At the HSE06 on r²SCAN geometries level, an O atom (bonded to 3 In; 3.52 Å from the defect) at an O vacancy (charge 0; the missing O was bonded to 2 In and 1 Ga; nearest metals In at 1.5 Å, In at 2.0 Å, Ga at 2.1 Å, Ga at 3.2 Å and Zn at 3.4 Å) in amorphous 2:1:2 indium-gallium-zinc oxide (remark: such values missed their lab check; a learned potential made the glass) shows a NQCC C_Q for ¹⁷O of 4.62 MHz.
At the HSE06 on r²SCAN geometries level, an O atom (bonded to 2 In and 1 Ga; 3.78 Å from the defect) at an O vacancy with one H 2.9 Å away (charge -1; as H on metal; the missing O was bonded to 3 In and 1 Zn; the metals nearest to the vacant site are In at 1.9 Å, In at 2.1 Å, Zn at 2.2 Å, In at 2.2 Å and In at 3.6 Å) in amorphous 4:1:1 indium-gallium-zinc oxide (remark: such values missed their lab check; a learned potential made the glass; it may ionize in a larger cell; metals trap two of the electrons, and in HSE06 such forms are almost never as stable as charge +1) shows a NQCC C_Q for ¹⁷O of 3.40 MHz.
According to LAK on r²SCAN geometries, an O atom (bonded to 1 Ga and 2 Zn; 3.21 Å from the defect) at interstitial H (charge -1; as a hydroxyl; nearest metals Ga at 2.2 Å, Ga at 2.5 Å, Zn at 2.6 Å, Zn at 2.6 Å and Zn at 2.9 Å) in a-GaZnO (Ga:Zn = 1:5) (remark: such values missed their lab check; a learned potential made the glass; it may ionize in a larger cell; metals trap two of the electrons, and in HSE06 such forms are almost never as stable as charge +1) has a NQCC C_Q for ¹⁷O of 3.14 MHz.
According to r²SCAN, an O atom (bonded to 3 Ga at 1.85 to 1.98 Å) in a-InGaO (In:Ga = 1:5) (defect-free, melt-quenched sample 7) (remark: such values missed their lab check; a learned potential made the glass) has a NQCC C_Q for ¹⁷O of 5.34 MHz and an asymmetry parameter η of the electric field gradient tensor of 0.47.
According to LAK on r²SCAN geometries, an O atom (bonded to 3 In and 1 Zn; 2.34 Å from the defect) at an O vacancy holding two H (charge +2; as one H on metal and a hydroxyl; the missing O was bonded to 3 In; nearest metals In at 2.0 Å, In at 2.1 Å, In at 2.3 Å, Zn at 3.4 Å and In at 3.6 Å) in amorphous In-Zn oxide (In:Zn = 5:1) (remark: such values missed their lab check; a learned potential made the glass; the sign means little, as η is near 1) has a NQCC C_Q for ¹⁷O of -0.98 MHz.
At the r²SCAN level, an O atom (bonded to 4 In at 2.12 to 2.34 Å) in a-InZnO (In:Zn = 1:2) (defect-free, melt-quenched sample 4) (remark: such values missed their lab check; a learned potential made the glass) shows a NQCC C_Q for ¹⁷O of 2.56 MHz and an asymmetry parameter η of the electric field gradient tensor of 0.43.
At the r²SCAN level, an O atom (bonded to 1 In, 1 Ga and 1 Zn; 3.52 Å from the defect) at interstitial H (charge +1; as a hydroxyl; nearest metals Ga at 2.4 Å, Ga at 2.5 Å, In at 2.6 Å, Ga at 2.7 Å and In at 3.0 Å) in amorphous 1:2:1 indium-gallium-zinc oxide (remark: such values missed their lab check; a learned potential made the glass) shows a NQCC C_Q for ¹⁷O of 5.45 MHz and an asymmetry parameter η of the electric field gradient tensor of 0.64.
At the HSE06 on r²SCAN geometries level, an O atom (bonded to 2 In and 1 Ga; to 3 In and 1 Ga without the defect; 2.99 Å from the defect) at interstitial H (charge +1; as a hydroxyl; nearest metals In at 2.8 Å, In at 2.9 Å, In at 2.9 Å, In at 3.0 Å and In at 3.0 Å) in amorphous 10:1:1 indium-gallium-zinc oxide (remark: such values missed their lab check; a learned potential made the glass; includes a lasting rearrangement of the glass) shows a NQCC C_Q for ¹⁷O of 2.68 MHz.